Calculated properties

formula & system & functional & remark & result \\
\hline
hydroxyl-terminated hexagonal La$_2$O$_3$(0001) with a surface OH density of 10.0 nm⁻² & surface O atom (bonded to H and 2 La, and to Al of the adsorbate; 0.2 Å above the adsorbate-free surface's top heavy atom) beside the adsorbed product of the step O-AlMeCl* + H2O → O-AlCl(OH)* + CH4 (earlier: AlMe2Cl monomer binds at O-H and loses Me as CH4), surface coverage 0.83 nm⁻² & r2SCAN on r2SCAN+rVV10 geometries & one of several forms of this termination; the surface is metastable, as it has a lower form; the product may have lower forms; a little less sure, as it converged slowly & Q$_{Bader}$ of O (final state, incl. core-hole charge) -0.88 e \\
uncoated beta-Ga$_2$O$_3$(010) & ordered monolayer of the sulfonic acid C12H26O3S (R-SO3H → RSO3* + H*, R = dodecyl, H* on a surface anion), surface density 4.37 molecules per nm², 3 in each cell & rev-vdW-DF2 & this kind of calculation missed its lab check & coating thickness t (highest atom of the surface before coating to highest atom of the monolayer, H ignored) 14.8 Å \\